Computed values

tetragonal Be3MgPo2Te2 [P-4m2], H_i center; the study of a defect (r2SCAN+rVV10, against HSE06's band edges); defect's formation energy in mid-gap, under the growth that favours it: 1.38 eV
monoclinic BeMgN4SiSn [Pc]; DFT (r2SCAN); energy of formation: -0.9 eV per atom
rock-salt CHf, (100)-oriented surface, sites: 1; RPA, on RPBE's structures; adsorption energy of H in the RPA: -0.44 eV
perovskite CaHfO3; DFT (r2SCAN); bulk modulus: 170 GPa
BaCaH4 [P21/m]; DFT (r2SCAN); energy of formation: -0.6 eV per atom
tetragonal CdGeLi2O4 [I-42m]; DFT (r2SCAN); bulk modulus: 78 GPa
triclinic Al3Ge2K5LiNaO12 [P1]; hybrid DFT (HSE06); calculated band gap: 4.8 eV
SrCdO2 [R-3m]; hybrid DFT (HSE06) (remark: or more); least vertical distance from the electrons' band to the next, near its edge, in HSE06: 3 eV
beta-SeSn; r2SCAN+rVV10; calculated band gap: 0.3 eV [experiment: SeSn (orthorhombic distorted rock salt): band gap 0.9 eV (300 K, indirect)]
cubic HfV26 [Im-3m]; DFT (r2SCAN); energy of formation: 0.0 eV per atom
Y3Pt4Al7 [C2/m], (20-3) surface; DFT (r2SCAN); surface energy: 1.5 J/m²
trigonal Ga3Ni2 [P-3m1], neutral Va_Ni center; DFT (r2SCAN); change of the net moment by a vacancy: 0.00 μB